DFT results

crystal  space group  system  theory  remark  surface energy per unit area [J/m^2]
Ta$_5$W$_4$Ru (110) surface  P4/mmm  t$_{film}$ = 4.5 Å  hybrid DFT (HSE06)  doubtful: it includes the strain energy of another functional's geometry  3.20
LaNi$_3$Zn$_2$ (110) surface  Cmcm  t$_{film}$ = 18.4 Å  DFT (r2SCAN)  -  1.37